Computed values

- InGaZnO4 (P2/m), Ga vacancy paired with W on the In site, with an ordered cation distribution, In sublattice site surrounded by 6 O at 2.19 Å on average, net spin moment 2 μB when the charge is +2 and 1 μB when it is +1: DD-r²SCAN (remark: such values missed their lab check) emission width at 0 K (electron capture at charge +2) 0.50 eV
- the reaction CH3NH* → CH2NH* + H* on Mo/Si-terminated tetragonal MoSi2(110): r²SCAN+rVV10//rev-vdW-DF2 (remark: the same calculation in rev-vdW-DF2 missed its lab check) activation barrier from the adsorbed reactant 0.97 eV
- reaction C6H6* → cyclo[CCHCHCHCHCH]* + H* on Si/Ti-terminated Ti5Si3(0001): rev-vdW-DF2 (remark: this method missed its lab check; the program warned about an electronic state) activation barrier from the adsorbed reactant 0.98 eV, energy of the transition state relative to the gas-phase reactant -0.96 eV
- 4H-SiC (P6_3mc), Mg on the Si site paired with B on the Si site, kk configuration on Si sites, total magnetic moment 2 μ_B for q = -1 and 1 μ_B for q = -2: r2SCAN (remark: the spin is unsure; such energies were too low in their lab check) vertical emission energy if radiative (electron capture at charge -1) 1.55 eV, vertical photoionization energy (electron release from charge -2) 2.03 eV, vertical emission energy if radiative (hole capture at charge -2) 0.58 eV, vertical photoionization energy (hole release from charge -1) 1.06 eV
- C2H6 adsorbed on Al-terminated D023-ZrAl3(110): detailed balance with unit sticking on rev-vdW-DF2 (remark: this method missed its lab check on binding energies) log10 of the desorption rate constant in s⁻¹ (200 °C) 11.8, log10 of the desorption rate constant in s⁻¹ (300 °C) 12.0, log10 of the desorption rate constant in s⁻¹ (400 °C) 12.1
- gas-phase reaction Ru(cyclo[CHCHCHCHN])(EtCp) + Si(CH3)(OSiH3)3 → Ru(cyclo[CHCHCHCHN])(CH3) + Si(OSiH3)3(cyclo[C(CH2CH3)CHCHCHCH]), second reactant: a molecular model of a methyl; surface modeled: a low-k organosilicate: ωB97X-D3(BJ) Ru-C distance (reacting bond in the first reactant) 2.16 Å, Ru-C Mayer bond order (reacting bond in the first reactant) 2.51, Hirshfeld charge on the Ru in the first reactant 0.31 e, Si-C distance (reacting bond in the second reactant) 1.84 Å, Si-C Mayer bond order (reacting bond in the second reactant) 1.22, Hirshfeld charge on the Si at the reaction site in the second reactant 0.57 e
- SiHCl3(ads) → SiCl3(ads) + H(ads) over O-precovered (12.3 per nm²) Ru/Si-terminated RuSi(110) of the CsCl type, simulation cell of 0.97 nm² in the surface plane: optB88-vdW//rev-vdW-DF2 (remark: the same calculation in rev-vdW-DF2 missed its lab check on clean surfaces' barriers; the layer has a lower arrangement that the search missed; the barrier may be too high, as the path starts above the reactants' lowest state; the surface itself rearranges; counts from the reactant's rearranged layer; the top may be too high, as its layer is in a higher form than the reactant's; the search may have missed a lower arrangement of the layer; may include a further rebuilding of the surface; the clean surface's value is doubtful) energy of the transition state less that on the clean surface, both relative to the gas 1.78 eV
- polar orthorhombic (Pca21) ZrO2 with La on 12.5% of the cation sites and W on 6.25% of the cation sites, unstressed, one Zr26La4W2O64 special quasi-random structure, single-domain, long axis labelled 1, positive 3 along the polarization relative to the fluorite parent phase: PBEsol (remark: not checked against measurements) piezoelectric constant d33 -4.3 pm/V, piezoelectric constant d31 -4.9 pm/V, piezoelectric constant d32 -0.4 pm/V, piezoelectric constant d15 -3.1 pm/V, piezoelectric constant d24 10.5 pm/V, piezoelectric constant d33,f of a clamped film (along c) -5.93 pm/V
- CH4 adsorbed on a fluorinated α-Al2O3(0001) surface bearing 5.1 terminal F/nm² and 5.1 bridging F/nm², non-dissociative adsorption, θ = 0.73 nm⁻²: RPBE-D3//r²SCAN+rVV10 (remark: not checked against measurements) adsorption energy (negative if bound) -0.11 eV
- Si-site vacancy close to the SiO2/4H-SiC interface, model 3 with SiO2 on both polar faces, d = 0.6 Å into 4H-SiC at interface 1 (Si face (0001) facing SiO2), bonds to 3 C + 1 O: TASK (remark: one site in one model; includes a wider rearrangement of the stack; the same calculation in HSE06 missed its lab check) effective correlation energy U (charge -2) 1.18 eV, effective correlation energy U (charge -3) 0.69 eV
- the reaction Ni(CH2CHCH2)2* → Ni(CH2CHCH2)(CH2CHCH)* + H* on Ni-terminated δ-Ni2Si(100) (axes b < a < c) precovered with 2.9 CH2CHCH2 per nm², 1.05 nm² cell: optB88-vdW//rev-vdW-DF2 (remark: the same calculation in rev-vdW-DF2 missed its lab check on clean surfaces' barriers; the layer rearranges into a higher form than its reference, and a lower one may exist; it binds differently on the clean surface) energy of the transition state less that on the clean surface, both relative to the gas 2.17 eV
- the second transition state in the aqueous oxidation of the Si-Si bond of Si(SiH3)2F-SiH3 (a cluster model of silicon) by H2O2 with HF, 3 further explicit waters, etchant at 1 mol/L, its parts already together, multistep oxidation; at this point: Si-O forms, Si-Si breaks, O-O breaks and 3 H transfers: ωB97M-V/SMD//B3LYP-D4 Si-Si Wiberg bond order (bond to the leaving group) 0.77, intrinsic atomic orbital charge on the central Si 0.69 e, intrinsic atomic orbital charge on the leaving Si 0.39 e
- amorphous GeSe2, reaction Se-Se + HCl → Se-Cl + H-Se of one molecule with one Se-Se bond, lowest found in a search over such bonds: r²SCAN on r²SCAN+rVV10 geometries (remark: barely checked against measurements; a learned potential made the glass; probably about 0.2 eV too low, to judge by coupled cluster on molecules; the attacked bond doesn't fully break) transition-state energy (relative to the free gas and the empty glass) 1.22 eV
- hexagonal GaN, Cd on the Ga site paired with Ca on the Ga site, spin-polarized, total moment 0 μB at charge state 0 and 1 μB at charge state -1: DD-r²SCAN (remark: the spin is unsure; may be a broken-symmetry spin state; such values missed their lab check) vertical emission energy if radiative (electron capture at charge 0) 2.35 eV, vertical photoionization energy (hole release from charge 0) 1.35 eV
- amorphous Ga-Zn oxide (Ga:Zn = 1:1), Ga atom (bonded to 4 O; 2.68 Å from the defect) at an O vacancy holding one H (charge +1; as H on metal; the missing O was bonded to 2 Ga and 1 Zn; nearest metals Ga at 1.8 Å, Ga at 2.7 Å, Zn at 3.0 Å, Zn at 3.5 Å and Ga at 3.6 Å): HSE06 on r²SCAN geometries (remark: such values missed their lab check; a learned potential made the glass) quadrupole coupling C_Q of ⁷¹Ga 34.4 MHz
- MgO (Fm-3m), Mg vacancy paired with Ga on the Mg site, charge +1, spin 1, about C2v symmetry, nucleus: O with 5 Mg at 2.02 to 2.06 Å, 3.06 Å from the atom with the most spin, mean of 2 alike: DD-PBE0 on HSE06 geometries isotropic ¹⁷O hyperfine coupling a -3.32 MHz, axial ¹⁷O hyperfine coupling b (A∥ = a + 2b) -2.01 MHz, quadrupole coupling eQVzz/h of ¹⁷O -0.67 MHz, net spin on the atom (in its Voronoi cell) 0.040 electrons